Computed values

## hexagonal SiC [No. 186], S substituting for Si at the (0001) stacking fault, (4,1) in Zhdanov notation,, 4H polytype, Zhdanov numbers counted towards the Si face, charge 0, relative to its cubic site in the bulk
r2SCAN (VASP) results
remark: not checked against measurements; a lower structure may be missing
site energy at 0.3 Å from the fault center toward the cation face (cubic stacking): -0.130 eV
site energy E_site in cubic (ABC) stacking at a distance of 2.2 Å from the central plane of the fault in the anion-face direction: -0.085 eV
site energy at 2.8 Å from the fault center toward the cation face (hexagonal stacking): -0.012 eV
site energy E_site in cubic (ABC) stacking at a distance of 4.7 Å from the central plane of the fault in the anion-face direction: -0.035 eV
site energy at 10.4 Å from the fault center toward the cation face (hexagonal stacking): 0.021 eV

## deformation stacking fault I2 on the (0001) basal plane of a random hexagonal close-packed Ru0.667Mo0.333 alloy, without segregation
r2SCAN results
remark: rough
normal expansion of the fault: 0.04 angstrom

## PF3* dissociation to PF2* + F* on the NiSi(111) surface exposing both Ni and Si
rev-vdW-DF2 results
remark: not checked against measurements
ΔE_rxn (species adsorbed separately): -1.10 eV

## reaction Rh(Me-amd)(CO)* → Rh(Me-amd)* + CO* on Si-terminated MnP-type RhSi(011) (axes b < a < c), Me-amd: N,N'-dimethylacetamidinate
RPBE//rev-vdW-DF2 results
remark: this method puts whole depositions too far uphill
ΔE_rxn (species adsorbed separately): 0.53 eV

## amorphous Ga2O3 (a-Ga2O3), O atom (bonded to 3 Ga; 3.37 Å from the defect) at an O vacancy holding one H (charge +1; as H on metal; the missing O was bonded to 3 Ga; nearest metals Ga at 1.8 Å, Ga at 2.0 Å, Ga at 2.3 Å, Ga at 3.1 Å and Ga at 3.2 Å)
r2SCAN results
remark: not checked against measurements; a learned potential made the glass; without the cell's charged background, about 0.2 eV higher per unit of positive charge; with the core hole its sign may differ
O 1s binding energy shift in the initial-state approximation, relative to the O mean in the pristine film: 0.37 eV
initial-state ΔBE(O 1s) vs. the same atom without the defect: -0.01 eV

## a-SiO2 surface at a coverage of 4.1 OH/nm², band of the symmetric Si-O stretch of OH bonded to Si (mixed with the motion of the slab's own bonds; one mode per cell) at the reacting site after the step O-H* + SiMe3Cl → O-SiMe3* + HCl, 1.5 nm² cell
PBEsol results
remark: not checked against measurements; one small patch, and a learned potential made the glass; the product may have lower forms; rough, from few k-points
absolute IR intensity A per cell (E ∥ surface, both directions summed): 44 km/mol

## anatase TiO2 with 1 Zn_Ti + 1 Zn_i per 8 f.u., lowest arrangement found, stress-free, space group P1, the ideal anatase cell's axes a ≤ b
r2SCAN+rVV10 results
remark: not checked against measurements; includes local shifts around the defects
avg. Ti polar shift ∥ a: 0.022 angstrom
mean Ti polar displacement along the b axis: 0.021 angstrom
average Ti polar off-centering along c: 0.014 angstrom

## initially bare rutile TiO2(110), after replacing 2.6 O per nm² by 2 Cl each, 1.15 nm² cell
r2SCAN+rVV10 results
remark: a rebuilt layer, which a real surface needn't reach; from a provisional projection; sensitive to the slab's thickness
baseline mean ICOHP per surviving Ti–O back bond, prior to modification, surface Ti that goes on to bond 1 added Cl: -4.12 eV
mean ICOHP of remaining titanium–oxygen back bonds after the modification at surface Ti attached to 1 added Cl: -4.14 eV

## inward diffusion of O at the Cu(111) surface, 2.0 O atoms/nm², from its most stable site up to 2.15 Å deep to that 2.15 to 4.3 Å deep
rev-vdW-DF2 + harmonic transition-state theory results
lg(k/s⁻¹) at 200 °C: 0.3
lg(k/s⁻¹) at 300 °C: 2.5
lg(k/s⁻¹) at 400 °C: 4.0

## adsorbate-free Ir (111) facet, C atom (in C4O4W; bonded to O and W; one of 4 alike) of the adsorbed product of the step W(CO)5* → W(CO)4* + CO* (earlier: W(CO)6 dissociates at its bond to CO), coverage 0.98 per nm²
r2SCAN+rVV10 results
remark: the product may have lower forms
d(C–O): 1.15 angstrom
d(C–W): 2.01 angstrom
height h above the top non-H atom of the adsorbate-free slab: 3.8 angstrom

## reaction 1/3 Ru(s) + RuH2(PF3)4(g) → 2/3 Ru2P(s) + 10/3 PF3(g) + 2 HF(g)
optB88-vdW//rev-vdW-DF2 results
remark: this method missed its lab check, putting depositions too far uphill
ZPE-uncorrected reaction energy (electronic energies only): 2.32 eV
ΔrG at 200 °C, pi = 1 bar for every gas: -0.97 eV
ΔrG at 300 °C, pi = 1 bar for every gas: -1.62 eV
ΔrG at 400 °C, pi = 1 bar for every gas: -2.26 eV

## amorphous HfO2 with 6.7 OH per nm², reaction O-H* + MoO2Cl2 → O-MoO2Cl* + HCl (first ligand exchange), 1.19 nm² cell
transition-state theory on ωB97M-V//r2SCAN+rVV10 results
remark: r2SCAN+rVV10 missed its lab check on barriers; one patch of a glass that a learned potential made; the products lie above the transition state; the saddle may be that of another motion
base-10 logarithm of the rate constant (s⁻¹) at 100 °C, with the adsorbed state as the initial state: 2.2
base-10 logarithm of the rate constant (s⁻¹) at 200 °C, with the adsorbed state as the initial state: 5.0
base-10 logarithm of the rate constant (s⁻¹) at 300 °C, with the adsorbed state as the initial state: 6.8
base-10 logarithm of the rate constant (s⁻¹) at 400 °C, with the adsorbed state as the initial state: 8.0

## beta-Si3N4, C_Si-Ti_Si complex, charge 0, Cs symmetry, atom: the defect's C, with 4 N as neighbours
r2SCAN results
on-site IFC along the stiffest principal axis (rest of the lattice fixed): 27.8 eV/Å²
middle eigenvalue of the on-site force-constant matrix with all other atoms held fixed: 25.9 eV/Å²
on-site force constant along the softest direction (all other atoms fixed): 25.6 eV/Å²

## a Si dangling bond (backed by two Si and one Ge) near the interface of HfO2/SiO2 on Si0.5Ge0.5(001) strained to Si, 0.6 Å into the Si0.5Ge0.5 from interface 1, the upper (001) face of Si0.5Ge0.5 against SiO2
HSE06 results
remark: one site in one model; this method failed its lab check on Si and SiC
U_eff (q = 0): 0.51 eV

## a-In–Ga–Zn–O with cation ratio In:Ga:Zn = 1:3:2, O atom (bonded to 1 In, 1 Ga and 2 Zn; 2.56 Å from the defect) at interstitial H (charge -1; as H on metal; nearest metals Zn at 1.6 Å, Ga at 2.2 Å, Zn at 2.7 Å, Ga at 2.9 Å and In at 3.0 Å)
HSE06 on r2SCAN geometries results
remark: such values missed their lab check; a learned potential made the glass; usually not the lowest form at this charge; the sign means little, as η is near 1
¹⁷O NMR quadrupolar coupling parameter C_Q: -2.56 MHz

## Si27C18O45H54 model of organosilicate glass (SiCOH) with a methyl-to-silicon ratio of 2:3, one H2 molecule, at one cell's lowest site, centred 2.83 Å from the nearest atom of the undisturbed glass, closest contact H to H 2.81 Å, at rest
r2SCAN+rVV10 results
remark: the glass is a bond-switching model
ω_harm of the guest (highest mode, fixed host): 4340 cm^-1
2nd highest guest harmonic frequency in the frozen-host approximation: 270 cm^-1
3rd highest harmonic vibrational wavenumber of the guest in the rigid glass: 240 cm^-1
4th highest harmonic frequency from the guest-only partial Hessian: 150 cm^-1
5th highest harmonic frequency from the guest-only partial Hessian: 140 cm^-1

## the gas-phase insertion ZrF4 + SiCl2 → Zr(SiCl2F)F3
PBE0-D3(BJ) on a saddle from the learned potential OrbMol-v2 results
remark: not checked against measurements; DFT didn't confirm this saddle
relative electronic energy of the singlet TS for step 2 of 2 (separated reactants taken as zero): -53.3 kJ/mol

## interstitial H in amorphous InGaZnO4 of low density (5.24 g/cm³), 168-atom sample no. 2
HSE06 + transition-state theory with r2SCAN prefactors results
remark: a learned potential made the glass; the activation energy is too high, to judge by measurements
defect diffusivity at 100 °C in charge state +1, as log10(D in cm²/s): -16.0
defect diffusivity at 200 °C in charge state +1, as log10(D in cm²/s): -13.2
defect diffusivity at 300 °C in charge state +1, as log10(D in cm²/s): -11.3
defect diffusivity at 400 °C in charge state +1, as log10(D in cm²/s): -10.0

## amorphous In-Zn oxide (In:Zn = 1:2), Zn atom (bonded to 5 O; 3.64 Å from the defect) at an O vacancy holding one H (charge -1; as H on metal; the missing O was bonded to 2 In and 2 Zn; nearest metals Zn at 1.9 Å, Zn at 2.0 Å, In at 2.2 Å, In at 2.4 Å and Zn at 3.3 Å)
r2SCAN results
remark: such values missed their lab check; a learned potential made the glass; it may ionize in a larger cell; metals trap two of the electrons, and in HSE06 such forms are almost never as stable as charge +1
⁶⁷Zn quadrupole coupling C_Q (eQV_zz/h): -23.3 MHz
ηQ: 0.39

## third intermediate in the aqueous cleavage of the Si-O bond of SiF3-OSiH3 (a cluster model of SiO2) by OH⁻, 3 further explicit waters, etchant at 1 mol/L, associative path; at this point: adduct
B3LYP-D4/C-PCM results
silicon–oxygen separation along the bond to the leaving group: 2.018 angstrom

## bare W(110), reaction [C5H14NSi]* + HfCp2Cl2 → Cl* + [C5H14NSi]Hf(C5H5)2Cl* (HfCp2Cl2 = dichlorobis(cyclopentadienyl)hafnium) at a full inhibitor layer of (dimethylamino)trimethylsilane (bound by SiMe3(NMe2) → SiC5H14N* + ½ H2; 2.0 per nm²), 1.48 nm² cell
rev-vdW-DF2//r2SCAN+rVV10 results
remark: not checked against measurements
reaction energy to the adsorbed products, relative to the separated reactants: 0.39 eV

## Si–N bond cleavage by F⁻ in the silicon nitride cluster model Si(OH)3-N(SiH3)2 in aqueous solution, 3 further explicit waters, etchant at 1 mol/L, associative path
ωB97M-V/SMD//B3LYP-D4 results
remark: this method missed its lab check
ΔG(separated reactants → reactant complex) at 25 °C: 11.8 kJ/mol
ΔG of TS1 for Si-F bond formation at 25 °C with respect to the separate reactants: 37.1 kJ/mol
free energy of intermediate 1 (adduct) at 25 °C with respect to the separated reactants: 24.1 kJ/mol
Gibbs energy ΔG of transition state 2 (transfer of hydrogen) relative to the infinitely separated reactants at 25 °C: 80.1 kJ/mol
free energy of intermediate 2 (an adduct) with respect to the isolated reactants at 25 °C: 75.8 kJ/mol
ΔG of the product complex vs. separated reactants (25 °C): 5.3 kJ/mol

## free-standing fluorite (Fm-3m) CeO2(100) slab with 6 cation layers, with 4 H2O taken up on each face per 29 Å² cell
PBEsol on r2SCAN+rVV10 geometries results
remark: not checked against measurements
energy relative to the bulk cubic (fluorite, Fm-3m) phase and free H2O at 0 K: -251.4 meV per cation

## amorphous In-Zn oxide (In:Zn = 2:1), O atom (neighbours Zn at 1.97 Å (which has 4 O), In at 2.09 Å (3 O), In at 2.31 Å (6 O), In at 2.40 Å (5 O); 3.37 Å from the defect) at an O vacancy holding one H (charge 0; as H on metal; the missing O was bonded to 3 In; nearest metals In at 1.7 Å, Zn at 2.4 Å, In at 2.5 Å, Zn at 2.5 Å and Zn at 3.2 Å)
r2SCAN results
remark: a learned potential made the glass; the structure isn't a minimum in HSE06; it may ionize in a larger cell; this form is never the stable one in HSE06
s-channel spin population in the atom's projector augmented-wave sphere: 0.003 electrons
np↑ − np↓ within the atomic PAW sphere: 0.065 electrons

## Sn-substituted TaSi2(10-12) (Si-terminated, one Si → Sn, site depth 4.2 Å)
RPBE on rescaled rev-vdW-DF2 geometries results
remark: the same calculation in rev-vdW-DF2 missed its lab check on pure metals
E_f(Sn_Si) with μ_Sn from solid α-Sn and μ_Si from solid Si: 1.81 eV

## single H trapped at an O vacancy in amorphous Ga–Zn–O with an Ga:Zn cation ratio of 1:1, charge +1, with H bonded to Zn at 1.61 Å, Ga at 2.03 Å, and 2.52 Å from the nearest O
r2SCAN results
remark: a learned potential made the glass; this method's wavenumbers just missed their lab check
frequency of the highest harmonic H mode: 1643 cm^-1
q_Bader(H): -0.47 e

## fluorine-passivated Si(100)-2×1 surface with one fluorine atom on each dimer atom, etch step (*Si)2(*SiF)Si• + CH2F2(g) → (*Si)2(*SiF)SiF + CH2F(g) (the dangling bond taking F from CH2F2), 1.18 nm² cell
HSE06-D3(BJ)//r2SCAN+rVV10 with a CCSD(T) cluster correction results
remark: not checked against measurements
energy change on adsorption of the intact reactant (negative if bound): -0.36 eV
reaction energy ΔEr (free reactants → free products): -0.51 eV
ΔE (separated reactants → adsorbed products): -0.82 eV
E_des of the gaseous product: 0.32 eV

## cerium-doped tetragonal-phase ZrO2 (P42/nmc), doping level 12.5% of cation sites, clamped to the polar phase's (111) plane at 0% biaxial strain, in its own lowest orientation, one quasi-random Zr28Ce4O64 cell
PBEsol results
remark: not checked against measurements
⟨ε∞⟩: 5.90

## wurtzite AlN, Zn_i, charge +2
HSE06 results
shortest Zn–Al interatomic distance: 2.33 angstrom
bond-stretching force constant k between Zn and its nearest Al neighbor: 8.6 eV/Å²
Zn–Al distance (2nd to 3rd nearest Al atoms): 2.42 angstrom
bond-stretching force constant between zinc and each of its 2nd to 3rd closest aluminum atoms: 6.8 eV/Å²
interatomic distance r between Zn and its 4th–5th closest Al atoms: 2.47 angstrom
Zn–Al stretching force constant for the 4th to 5th nearest Al atoms: 6.3 eV/Å²

## bare Pt(111), one impact of a neutral 6.8 eV Xe atom, incident at 45° from the normal, on a line that passes 1.69 Å from Pt at the top and 0.41 Å from Pt at the top, slab at 0 K, depths below the host's highest atom, negative above it
r2SCAN molecular dynamics results
remark: one trajectory, not a mean
instantaneous slab kinetic energy (t = 109.1 fs): 0.60 eV
instantaneous slab kinetic energy (t = 135.6 fs): 1.15 eV
instantaneous slab kinetic energy (t = 187.1 fs): 0.88 eV
instantaneous slab kinetic energy (t = 236.4 fs): 0.75 eV
instantaneous slab kinetic energy (t = 285.7 fs): 0.95 eV
instantaneous slab kinetic energy (t = 335.2 fs): 1.06 eV

## non-crystalline SiOCN with 11 atom % H (represented by Si40O40N18C10H14), reaction Si-N + HF → Si-F + H-N of one molecule with one Si-N bond, at one 1.73 Å bond picked for a low transition state, with the attacked Si bonded to 2 O, 1 N and 1 C, and the leaving N to 3 Si at angles of 107° and 135° to the bond, with the molecule beside it, before it reacts
r2SCAN+rVV10 results
remark: the glass is a bond-switching model
partial charge of the attacked silicon from Bader analysis: 3.08 e
Bader charge on the leaving N atom: -2.30 e
net atomic charge of the molecule's F from Bader analysis: -0.80 e
Bader charge q(H) of the transferred atom: 0.72 e

## gas-phase oxidative addition MoCp2 + SiH4 → MoH(SiH3)Cp2
transition-state theory with Eckart tunneling on PBE0-D3(BJ)//ωB97X-D3(BJ) results
remark: the same calculation in ωB97M-V missed its lab check on rates; spin-contaminated; needs a change of spin, so may be far slower; may be far slower at low pressure
log10 of the high-pressure-limit rate constant (cm³ molecule⁻¹ s⁻¹) for the singlet pathway at 100 °C: -17.7
log10 of the high-pressure-limit rate constant (cm³ molecule⁻¹ s⁻¹) for the singlet pathway at 200 °C: -16.7
log10 of the high-pressure-limit rate constant (cm³ molecule⁻¹ s⁻¹) for the singlet pathway at 300 °C: -16.0
log10 of the high-pressure-limit rate constant (cm³ molecule⁻¹ s⁻¹) for the singlet pathway at 400 °C: -15.5